harmonic transition-state theory on optB88-vdW//rev-vdW-DF2 run on decomposition of adsorbed BHN(C(CH3)(NCH3))(CH3) to adsorbed BN(C(CH3)(NCH3))(CH3) and adsorbed H over Cu(111) (remark: the same calculation in rev-vdW-DF2 missed its lab check on barriers) finished: log10 k_fwd (s⁻¹) at 200 °C = 10.9, log10 k_fwd (s⁻¹) at 300 °C = 11.4, log10 k_fwd (s⁻¹) at 400 °C = 11.8, log10(k_rev/s⁻¹) at 300 °C, per site at unit coverages = 10.4
harmonic transition-state theory on rev-vdW-DF2 run on CCHCHC(O)CHC(ads) → CCHCHCCHC(ads) + O(ads) on the Rh(111) surface (remark: this method missed its lab check on barriers) finished: log10 k_fwd (s⁻¹) at 200 °C = 4.0, log10 k_fwd (s⁻¹) at 300 °C = 5.6, log10 k_fwd (s⁻¹) at 400 °C = 6.7, log10(k_rev/s⁻¹) at 300 °C, per site at unit coverages = 2.3
harmonic transition-state theory on rev-vdW-DF2 run on CH3CH(CH2)OH(ads) → CH3C(CH2)OH(ads) + H(ads) on the Ir(111) surface (remark: this method missed its lab check on barriers) finished: log10 k_fwd (s⁻¹) at 200 °C = 10.3, log10 k_fwd (s⁻¹) at 300 °C = 10.9, log10 k_fwd (s⁻¹) at 400 °C = 11.3, log10(k_rev/s⁻¹) at 300 °C, per site at unit coverages = 7.5
harmonic transition-state theory on r²SCAN+rVV10//rev-vdW-DF2 run on the reaction CHC* → C2* + H* on Ru(10-15) (remark: the same calculation in rev-vdW-DF2 missed its lab check on barriers) finished: log10 k_fwd (s⁻¹) at 200 °C = 7.0, log10 k_fwd (s⁻¹) at 300 °C = 8.1, log10 k_fwd (s⁻¹) at 400 °C = 8.9, log10(k_rev/s⁻¹) at 300 °C, per site at unit coverages = 6.0
harmonic transition-state theory on RPBE//rev-vdW-DF2 run on the reaction CH3NCH2* → CH2NCH2* + H* on Si-terminated NiSi2(111) finished: log10 k_fwd (s⁻¹) at 200 °C = 4.0, log10 k_fwd (s⁻¹) at 300 °C = 5.4, log10 k_fwd (s⁻¹) at 400 °C = 6.4, log10(k_rev/s⁻¹) at 300 °C, per site at unit coverages = 9.3, log10 of the reactive sticking coefficient at 300 °C = -7.5
harmonic transition-state theory on r²SCAN+rVV10//rev-vdW-DF2 run on HN(CH3)2(ads) → N(CH3)2(ads) + H(ads) on Si-terminated Mo3Si(110) (remark: the same calculation in rev-vdW-DF2 missed its lab check on barriers) finished: log10 k_fwd (s⁻¹) at 200 °C = 2.7, log10 k_fwd (s⁻¹) at 300 °C = 4.6, log10 k_fwd (s⁻¹) at 400 °C = 5.9, log10(k_rev/s⁻¹) at 300 °C, per site at unit coverages = 5.7, log10 of the reactive sticking coefficient at 300 °C = -2.1
harmonic transition-state theory on RPBE//rev-vdW-DF2 run on CHCCHCCH* fragmentation step giving CHCCH* + CHC* on an Mo(110) slab (remark: the barrier may be too low, as DFT didn't follow the whole path) finished: log10 k_fwd (s⁻¹) at 200 °C = 1.3, log10 k_fwd (s⁻¹) at 300 °C = 3.4, log10 k_fwd (s⁻¹) at 400 °C = 4.8, log10(k_rev/s⁻¹) at 300 °C, per site at unit coverages = 0.3
harmonic transition-state theory on RPBE//rev-vdW-DF2 run on Al(CH3)2Cl* + TiBr4* ⟶ Al(CH3)2BrCl* + TiBr3* step at the Al-terminated γ-TiAl (110) slab (remark: may include the slab's own magnetism; the program warned about an electronic state; close to its periodic image, so may depend on the cell's size; only an estimate, as no saddle converged; further bonds break past the saddle) finished: log10 of the forward rate coefficient in s⁻¹ per surface site at 200 °C, for unit coverages of the reactants = -1.1, log10 of the forward rate coefficient in s⁻¹ per surface site at 300 °C, for unit coverages of the reactants = 1.1, log10 of the forward rate coefficient in s⁻¹ per surface site at 400 °C, for unit coverages of the reactants = 2.7, log10(k_rev/s⁻¹) at 300 °C, per site at unit coverages = -0.4
harmonic transition-state theory on RPBE//rev-vdW-DF2 run on the reaction SiH2N(CH3)2* → SiHN(CH3)2* + H* on Sc/Si-terminated ScSi(010) (axes c < a < b) (remark: the program warned about an electronic state) finished: log10 k_fwd (s⁻¹) at 200 °C = 8.1, log10 k_fwd (s⁻¹) at 300 °C = 8.8, log10 k_fwd (s⁻¹) at 400 °C = 9.3, log10(k_rev/s⁻¹) at 300 °C, per site at unit coverages = 8.0
harmonic transition-state theory on RPBE//rev-vdW-DF2 run on decomposition of chemisorbed or physisorbed CH2 to surface-bound CH and H on Al/Ir-terminated IrAl(110) finished: log10 k_fwd (s⁻¹) at 200 °C = 6.7, log10 k_fwd (s⁻¹) at 300 °C = 7.9, log10 k_fwd (s⁻¹) at 400 °C = 8.7, log10(k_rev/s⁻¹) at 300 °C, per site at unit coverages = 4.6
harmonic transition-state theory on rev-vdW-DF2 run on decomposition of chemisorbed or physisorbed SiCl2F to surface-bound SiCl2 and F on Ni/Si-terminated NiSi(111) (remark: this method missed its lab check on barriers) finished: log10 k_fwd (s⁻¹) at 200 °C = 6.0, log10 k_fwd (s⁻¹) at 300 °C = 7.2, log10 k_fwd (s⁻¹) at 400 °C = 8.0, log10(k_rev/s⁻¹) at 300 °C, per site at unit coverages = 3.0
harmonic transition-state theory on rev-vdW-DF2 run on *TiBr4 + *H → *TiBr3 + *HBr over Si-terminated TiSi(210) (cell axes b < c < a) (remark: this method missed its lab check on barriers; the barrier may be too low, as DFT didn't follow the whole path) finished: log10 of the forward rate coefficient in s⁻¹ per surface site at 200 °C, for unit coverages of the reactants = -5.8, log10 of the forward rate coefficient in s⁻¹ per surface site at 300 °C, for unit coverages of the reactants = -2.5, log10 of the forward rate coefficient in s⁻¹ per surface site at 400 °C, for unit coverages of the reactants = -0.1, log10(k_rev/s⁻¹) at 300 °C, per site at unit coverages = 5.4
harmonic transition-state theory on rev-vdW-DF2 run on surface reaction Ti(N(CH3)2)2Cl2(ads) + AlH2(ads) → Ti(N(CH3)2)2Cl(ads) + AlH2Cl(ads) on aluminum-terminated Al3Ti(110) (remark: this method missed its lab check on barriers) finished: log10 of the forward rate coefficient in s⁻¹ per surface site at 200 °C, for unit coverages of the reactants = 7.5, log10 of the forward rate coefficient in s⁻¹ per surface site at 300 °C, for unit coverages of the reactants = 8.5, log10 of the forward rate coefficient in s⁻¹ per surface site at 400 °C, for unit coverages of the reactants = 9.2, log10(k_rev/s⁻¹) at 300 °C, per site at unit coverages = 5.8
harmonic transition-state theory on RPBE//rev-vdW-DF2 run on CH2CC* → CHCC* + H* on the Si-terminated tetragonal MoSi2(112) surface finished: log10 k_fwd (s⁻¹) at 200 °C = 3.9, log10 k_fwd (s⁻¹) at 300 °C = 5.5, log10 k_fwd (s⁻¹) at 400 °C = 6.6, log10(k_rev/s⁻¹) at 300 °C, per site at unit coverages = 0.9
harmonic transition-state theory on RPBE//rev-vdW-DF2 run on reaction TiNBr2* + H* → TiNBr* + HBr* on the N/Ti-terminated TiN(100) surface (remark: freeing the products takes more than this barrier; only an estimate, as no saddle converged; a reactant or product has no intact minimum) finished: log10 of the forward rate coefficient in s⁻¹ per surface site at 200 °C, for unit coverages of the reactants = -9.3, log10 of the forward rate coefficient in s⁻¹ per surface site at 300 °C, for unit coverages of the reactants = -5.2, log10 of the forward rate coefficient in s⁻¹ per surface site at 400 °C, for unit coverages of the reactants = -2.3
harmonic transition-state theory on RPBE//rev-vdW-DF2 run on scission of surface-bound CHNCH2CH2N into surface-bound NCH2CH2N and CH on the Al/Ni termination of NiAl(110) finished: log10 k_fwd (s⁻¹) at 200 °C = 2.3, log10 k_fwd (s⁻¹) at 300 °C = 4.3, log10 k_fwd (s⁻¹) at 400 °C = 5.6, log10(k_rev/s⁻¹) at 300 °C, per site at unit coverages = 2.1